{"compound": "PtSi4", "space_group": "P4/nbm", "system": "-4.5% uniaxial strain along [100]", "method": "MACE-MPA-0 (machine-learned potential)", "energy difference ΔE with respect to the unstrained lattice [meV per atom]": 13.36, "uniaxial stress σ (positive in tension) [GPa]": -5.716}
{"compound": "Br5CsIPdRb", "space_group": "Imm2", "system": "+1.5% shear strain between [010] and [100]", "method": "PBEsol", "energy difference ΔE with respect to the unstrained lattice [meV per atom]": 0.152, "shear stress τ [GPa]": 0.100}
{"compound": "GaN2Sc", "space_group": "P3m1", "system": "+3% biaxial strain in the (11-20) plane, other dimensions held", "method": "PBE", "energy difference ΔE with respect to the unstrained lattice [meV per atom]": 22.48, "average in-plane stress (σ_xx + σ_yy)/2 (tensile > 0) [GPa]": 8.760}
{"compound": "Pb3Se2Te", "space_group": "P-3m1", "system": "+1.5% biaxial strain in the (0001) plane, other dimensions held", "method": "MACE-MPA-0 (machine-learned potential)", "energy difference ΔE with respect to the unstrained lattice [meV per atom]": 4.064, "average in-plane stress (σ_xx + σ_yy)/2 (tensile > 0) [GPa]": 1.325}
{"compound": "cubic Ba2BiTaO6", "space_group": "Fm-3m", "system": "+1.6% biaxial strain in the (001) plane, other dimensions held", "method": "PET-OMAD-S (machine-learned potential)", "energy difference ΔE with respect to the unstrained lattice [meV per atom]": 7.908, "average in-plane stress (σ_xx + σ_yy)/2 (tensile > 0) [GPa]": 4.773}
{"compound": "CdS4TeZn4", "space_group": "R3m", "system": "+2% biaxial strain in the (0001) plane", "method": "Stillinger-Weber (force field)", "energy difference ΔE with respect to the unstrained lattice [meV per atom]": 10.32, "average in-plane stress (σ_xx + σ_yy)/2 (tensile > 0) [GPa]": 3.533}
{"compound": "As2In6P3Sb", "space_group": "P31m", "system": "+2% biaxial strain in the (0001) plane, other dimensions held", "method": "PET-MAD-S 1.6 (machine-learned potential)", "energy difference ΔE with respect to the unstrained lattice [meV per atom]": 9.055, "average in-plane stress (σ_xx + σ_yy)/2 (tensile > 0) [GPa]": 2.496}
{"compound": "NiCu9", "space_group": "P-6m2", "system": "+2% uniaxial strain along [11-20]", "method": "MACE-MPA-0 (machine-learned potential)", "energy difference ΔE with respect to the unstrained lattice [meV per atom]": 1.752, "uniaxial stress σ (positive in tension) [GPa]": 2.240}
{"compound": "AlGa3In2N6", "space_group": "P3m1", "system": "-1.6% biaxial strain in the (11-20) plane", "method": "PET-MAD-S 1.6 (machine-learned potential)", "energy difference ΔE with respect to the unstrained lattice [meV per atom]": 6.762, "average in-plane stress (σ_xx + σ_yy)/2 (tensile > 0) [GPa]": -5.390}
{"compound": "C2LiNa", "space_group": "C2/c", "system": "+1.5% biaxial strain in the (001) plane, other dimensions held", "method": "MACE-MPA-0 (machine-learned potential)", "energy difference ΔE with respect to the unstrained lattice [meV per atom]": 2.523, "average in-plane stress (σ_xx + σ_yy)/2 (tensile > 0) [GPa]": 1.794}
{"compound": "Ga3In2N6Y", "space_group": "P3m1", "system": "-1.5% biaxial strain in the (0001) plane", "method": "PET-MAD-S 1.6+D3(BJ) (machine-learned potential)", "energy difference ΔE with respect to the unstrained lattice [meV per atom]": 5.474, "average in-plane stress (σ_xx + σ_yy)/2 (tensile > 0) [GPa]": -4.358}
{"compound": "B4Fe3Mn", "space_group": "Pm", "system": "-1% biaxial strain in the (001) plane", "method": "PET-OMat-S (machine-learned potential)", "energy difference ΔE with respect to the unstrained lattice [meV per atom]": 2.270, "average in-plane stress (σ_xx + σ_yy)/2 (tensile > 0) [GPa]": -4.521}
{"compound": "Hg6S2SeTe3", "space_group": "Cm", "system": "-2% biaxial strain in the (001) plane", "method": "Stillinger-Weber (force field)", "energy difference ΔE with respect to the unstrained lattice [meV per atom]": 4.934, "average in-plane stress (σ_xx + σ_yy)/2 (tensile > 0) [GPa]": -1.338}
{"compound": "Ga2O3", "space_group": "R-3", "system": "+2.4% uniaxial strain along [0001], other dimensions held", "method": "PBE", "remark": "doubtful: it includes the strain energy of another functional's geometry", "energy difference ΔE with respect to the unstrained lattice [meV per atom]": -5.686}
{"compound": "AlIn5N6", "space_group": "P-4m2", "system": "+0.75% biaxial strain in the (001) plane", "method": "LDA", "energy difference ΔE with respect to the unstrained lattice [meV per atom]": 0.699, "average in-plane stress (σ_xx + σ_yy)/2 (tensile > 0) [GPa]": 1.022}
{"compound": "WMoSe4", "system": "sheet, -2.4% biaxial strain in its plane", "method": "GFN1-xTB (tight binding)", "energy difference ΔE with respect to the unstrained lattice [meV per atom]": 12.84, "average in-plane stress (tensile positive) [N/m]": -2.831}